{"compound": "Cu₂GeTe₄Zn", "space_group": "Fmm2, #42", "method": "DFT (PBEsol)", "cell volume per atom [A^3/atom]": 26.6}
{"compound": "LiVPtZn", "space_group": "F-43m", "method": "DFT-LDA", "isotropic shear modulus μ (Hill approximation) [GPa]": 74.99, "polycrystalline Young's modulus (Hill) [GPa]": 196.2, "elastic tensor component C11 [GPa]": 215.4, "elastic tensor component C12 [GPa]": 147.7, "elastic tensor component C44 [GPa]": 126.8, "Hill-averaged Poisson ratio": 0.308}
{"compound": "Sr4MgZnSb4", "space_group": "Cm", "system": "+1.5% biaxial strain in the (001) plane, other dimensions held", "method": "hybrid DFT (HSE06)", "calculated min. direct gap [eV]": 1.242}
{"compound": "Mo₃Ta₂", "space_group": "I4/mmm, #139", "method": "EAM (force field)", "remark": "without LO-TO splitting", "ω_max(Γ) [cm^-1]": 212}
{"compound": "WMoIr2Ru4", "space_group": "Amm2", "method": "DFT (r2SCAN)", "remark": "without LO-TO splitting", "ω_max(Γ) [cm^-1]": 241}
{"compound": "As₃Li₄MnO₁₂V", "space_group": "P1, #1", "method": "SOGGA", "isotropic shear modulus μ (Hill approximation) [GPa]": 32.54, "polycrystalline Young's modulus (Hill) [GPa]": 85.35, "maximum local spin moment [Bohr magnetons]": 4.389, "Hill-averaged Poisson ratio": 0.311, "aggregate compressional wave velocity VP [km/s]": 5.739, "aggregate shear-wave velocity VS [km/s]": 3.004}
{"compound": "Mg₂Se₃Sn₅Te₄", "space_group": "Imm2, #44", "method": "PET-OMAD-S (machine-learned potential)", "heat of formation [eV/atom]": -0.51}
{"compound": "O", "space_group": "I4/mmm", "method": "optB88-vdW", "DOS within ~0.2 eV of EF [states/eV per atom]": 0.423, "mean Fermi velocity ⟨vF⟩ [10⁵ m/s]": 5.193}
{"compound": "WRu4Al3", "space_group": "Cmmm", "method": "PET-MAD-S 1.6 (machine-learned potential)", "min. optical phonon freq. at Γ (imag. as negative) [cm^-1]": 100.9}
{"compound": "C₂HfSi", "space_group": "Pmc2₁, #26", "method": "PET-MAD-S 1.6 (machine-learned potential)", "cell volume per atom [A^3/atom]": 12.7}
{"compound": "bismuth oxyfluoride", "space_group": "R3̄m, #166", "system": "+4.5% [11̄00]/[0001] shear strain", "method": "HSE06+D3", "electron band mass [m_0]": 0.53}
{"compound": "FePtSe₄", "space_group": "P2₁/c, #14", "method": "WC", "remark": "doubtful", "DOS within ~0.4 eV of EF [states/eV per atom]": 0.682}
{"compound": "paraelectric barium aluminate", "method": "DFT-LDA", "calculated min. direct gap [eV]": 4.006, "observed": "BaAl2O4 (P63): band gap 5.8 eV (approximate)"}
{"compound": "Sc2TiZnN", "space_group": "P4/mmm", "method": "DFT (PBEsol)", "heat of formation [eV/atom]": -1.02}
{"compound": "BaIrO₆Pt", "space_group": "P312, #149", "system": "+0.5% (0001) biaxial strain", "method": "OFR2", "DOS within ~0.2 eV of EF [states/eV per atom]": 0.415, "spin polarization ratio near the Fermi energy [%]": -5.07, "maximum local spin moment [Bohr magnetons]": 1.121, "strain energy [meV/atom]": 0.576, "direction-averaged in-plane stress σip (positive for tension) [GPa]": 0.992}
{"compound": "Hg₂MgSTe₂", "space_group": "I4̄m2, #119", "method": "DFT (PBEsol)", "isotropic shear modulus μ (Hill approximation) [GPa]": 12.25, "polycrystalline Young's modulus (Hill) [GPa]": 33.64, "elastic tensor component C11 [GPa]": 68.93, "elastic tensor component C12 [GPa]": 26.15, "elastic tensor component C13 [GPa]": 38.51}
{"compound": "Bi₂S₄Sr", "space_group": "R3̄m, #166", "method": "rev-vdW-DF2", "min. optical phonon freq. at Γ (imag. as negative) [cm^-1]": 31.41}
{"compound": "Cu₄IrTa", "space_group": "F4̄3m, #216", "method": "DFT-LDA", "cell volume per atom [A^3/atom]": 12.1}
{"compound": "Au₂GaSe₃", "space_group": "Cc, #9", "system": "constrained to the Au₂GaTe₃ lattice", "method": "hybrid DFT (HSE06)", "DOS within ~0.4 eV of EF [states/eV per atom]": 0.376}
{"compound": "Na2CoSnSe4", "space_group": "I-4", "method": "hybrid DFT (HSE06)", "calculated E_gap [eV]": 2.31}
{"compound": "C₁₈H₂₂Al₂O₄Se₂", "space_group": "P1̄, #2", "system": "4 GPa", "method": "TASK", "calculated E_gap [eV]": 4.11}
{"compound": "ytterbium(II) chloride", "space_group": "Pnnm, #58", "system": "constrained to the YbBr₂ lattice", "method": "DFT (PBEsol)", "remark": "4f levels left out", "isotropic shear modulus μ (Hill approximation) [GPa]": 12.94, "polycrystalline Young's modulus (Hill) [GPa]": 30.90, "Hill-averaged Poisson ratio": 0.194, "aggregate compressional wave velocity VP [km/s]": 2.783, "aggregate shear-wave velocity VS [km/s]": 1.715}
{"compound": "CoPt₇", "space_group": "Fm3̄m, #225", "method": "hybrid DFT (HSE06)", "cell volume per atom [A^3/atom]": 14.9}
{"compound": "Be₄CdS₂Se₃", "space_group": "I4̄m2, #119", "method": "hybrid DFT (HSE06)", "heat of formation [eV/atom]": -0.91}
{"compound": "carbon disulfide", "space_group": "Cmce, #64", "method": "TASK", "remark": "doubtful", "electron band mass [m_0]": 2.37}
{"compound": "In5Al3P4Sb4", "space_group": "R3m", "system": "+1.6% biaxial strain in the (0001) plane", "method": "DFT (r2SCAN)", "length of lattice vector a [angstrom]": 4.368, "cell length c [angstrom]": 83.71, "ρ [g/cm³]": 4.561, "mean nearest-neighbour (NN) spacing [angstrom]": 2.571, "distance from indium to the closest atom in its first coordination shell [angstrom]": 2.550, "longest In–X distance (X = first-shell neighbor) [angstrom]": 2.838}
{"compound": "AgCo", "space_group": "P4/mmm", "method": "WC", "heat of formation [eV/atom]": 0.47}
{"compound": "As₂NNi₂Sr₂", "space_group": "C2/m, #12", "system": "uniaxial [001] strain of -1%", "method": "r2SCAN+rVV10", "calculated E_gap [eV]": 0.00}
{"compound": "CaCu₂GaY", "space_group": "Imm2, #44", "method": "DFT (r2SCAN)", "ρ [g/cm³]": 5.464, "mean nearest-neighbour (NN) spacing [angstrom]": 2.711, "length of lattice vector a [angstrom]": 4.295, "b-axis lattice constant [angstrom]": 5.301, "cell length c [angstrom]": 8.698, "Cu-site bond length averaged over the 10 nearest neighbours [angstrom]": 2.847}
{"compound": "Ag3SO4F", "space_group": "P-43m", "system": "-3.6% biaxial strain in the (001) plane", "method": "DD-RSH-CAM", "calculated E_gap [eV]": 4.32}
{"compound": "La5As4Bi", "space_group": "I4/mmm", "method": "PET-OMat-S (machine-learned potential)", "cell volume per atom [A^3/atom]": 31.2}
{"compound": "Bi₃SSc₄", "space_group": "Cmmm, #65", "method": "BEEF-vdW", "heat of formation [eV/atom]": -0.85}